We ran HISS on the (010) surface plane of RhAsS (Pca2₁) (17.3 Å film) (remark: doubtful: it includes the strain energy of another functional's geometry) and found that its surface formation energy is 1.69 J/m2.
When the (100) surface plane of In₄SbTe₃ (I4/mmm) (15.3 Å film) is calculated with LDA (remark: doubtful: it includes the strain energy of another functional's geometry), the surface formation energy is 0.41 J/m2.
We ran HSE06 on the (001) surface plane of GaVO₄ (C2/m) (6.2 Å film) and found that its surface formation energy is 0.26 J/m2.
When the (010) surface of Ga3NAsSb (Cm) (3.8 Å film) is calculated with PBEsol, the surface formation energy is 0.39 J/m2.
We ran PBEsol on the (110) surface of Sr3Au2Ga4 (C2/m) (8.3 Å film) and found that its surface formation energy is 0.82 J/m2.
We ran BEEF-vdW on the (11-20) surface plane of Ga₄AlN₂As₃ (R3m) (7.3 Å film) (remark: doubtful: it includes the strain energy of another functional's geometry) and found that its surface formation energy is 0.04 J/m2.
When the (010) surface plane of UAg₂Tl₂Se₄ (C2/m) (4.2 Å film) is calculated with PET-OMat-S (machine-learned potential), the surface formation energy is 0.32 J/m2.
We ran HSE03 on the (110) surface of ZrNb2Mo (P4/mmm) (9.1 Å film) (remark: doubtful: it includes the strain energy of another functional's geometry) and found that its surface formation energy is 2.02 J/m2.
We ran r²SCAN+SOC on the (010) surface plane of ZrMoGe (Pnma) (3.5 Å film) and found that its surface formation energy is 2.14 J/m2.
When the (0001) surface plane of Ni₆ZnGa₈ (R-3) (9.7 Å film) is calculated with HSE06 (remark: doubtful: it includes the strain energy of another functional's geometry), the surface formation energy is 1.53 J/m2.
We ran LDA on the (100) surface plane of CsGeTaS₅ (P-1) (13.2 Å film) (remark: doubtful: it includes the strain energy of another functional's geometry) and found that its surface formation energy is 0.33 J/m2.
When the (110) surface plane of V₂Pt (I4/mmm) (9.3 Å film) is calculated with PBEsol, the surface formation energy is 2.94 J/m2.
We ran PBEsol on the (10-11) surface plane of Ni₂Se₃ (R-3c) (7.5 Å film) and found that its surface formation energy is 0.72 J/m2.
When the (100) surface plane of Pt₇Ni₄ (P-1) (9.1 Å film) is calculated with BEEF-vdW (remark: doubtful: it includes the strain energy of another functional's geometry), the surface formation energy is 1.80 J/m2.
When the (11-20) surface of Hf3RhS6 (R-3) (9.1 Å film) is calculated with HSE03 (remark: doubtful: it includes the strain energy of another functional's geometry), the surface formation energy is 0.58 J/m2.
We ran HSE06 on the (001) surface plane of BaSiTe₃ (P-1) (7.9 Å film) and found that its surface formation energy is 0.19 J/m2.
We ran HSE06 on the (110) surface plane of Pd₅Zn₄Al (P4/mmm) (4.4 Å film) (remark: doubtful: it includes the strain energy of another functional's geometry) and found that its surface formation energy is 1.25 J/m2.
We ran SCAN+rVV10 on the (110) surface of MoIr (P4/mmm) (9.7 Å film) and found that its surface formation energy is 3.86 J/m2.
We ran vdW-DF2 on the (11-20) surface plane of Ti₂PBi (P6₃/mmc) (9.1 Å film) (remark: doubtful: it includes the strain energy of another functional's geometry) and found that its surface formation energy is 1.10 J/m2.
We ran PBEsol on the (0001) surface plane of rhombohedral HoOF (12.5 Å film) (remark: doubtful: the run may have ended in a false, metastable or unconverged electronic or spin state) and found that its surface formation energy is 1.17 J/m2.
When the (100) surface of WRh3 (Pmmn) (10.8 Å film) is calculated with r²SCAN+SOC (remark: doubtful: it includes the strain energy of another functional's geometry), the surface formation energy is 2.64 J/m2.
When the (001) surface plane of LiGaSi₂O₆ clinopyroxene (C2/c) (5.0 Å film) is calculated with MACE-MPA-0 (machine-learned potential), the surface formation energy is 1.22 J/m2.
When the (10-11) surface plane of CdCo₂F₆ (P-31m) (13.2 Å film) is calculated with r2SCAN, the surface formation energy is 0.57 J/m2.
We ran BEEF-vdW on the (010) surface plane of Sr₃Mg₂Al₄ (C2/m) (9.6 Å film) (remark: doubtful: it includes the strain energy of another functional's geometry) and found that its surface formation energy is 0.73 J/m2.
We ran MS0 on the (100) surface of PbSnSe2 (P4/nmm) (6.5 Å film) (remark: doubtful: it includes the strain energy of another functional's geometry) and found that its surface formation energy is 0.41 J/m2.
When the (101) surface plane of Ta₃W₄ (I4/mmm) (9.5 Å film) is calculated with HSE06 (remark: doubtful: it includes the strain energy of another functional's geometry), the surface formation energy is 3.87 J/m2.
When the (11-20) surface plane of RbGaSbH (P3m1) (10.9 Å film) is calculated with LDA (remark: doubtful: it includes the strain energy of another functional's geometry), the surface formation energy is 0.51 J/m2.
We ran PBEsol on the (010) surface plane of LiVF₆ (C2/m) (10.8 Å film) and found that its surface formation energy is 0.15 J/m2.
When the (100) surface plane of Ga₄AlN₃P₂ (C2) (11.5 Å film) is calculated with vdW-DF3-opt2 (remark: doubtful: it includes the strain energy of another functional's geometry), the surface formation energy is 2.05 J/m2.
We ran WC on the (010) surface of RbBeCl3 (Cmc21) (6.9 Å film) (remark: doubtful: it includes the strain energy of another functional's geometry) and found that its surface formation energy is 0.09 J/m2.
When the (111) surface plane of Ir₆Al₂B (Fm-3m) (13.6 Å film) is calculated with HSE06 (remark: doubtful: it includes the strain energy of another functional's geometry), the surface formation energy is 2.52 J/m2.
When the (010) surface plane of MgAuBiTe₃ (P2₁/m) (8.8 Å film) is calculated with HSE12s (remark: doubtful: it includes the strain energy of another functional's geometry), the surface formation energy is 0.00 J/m2.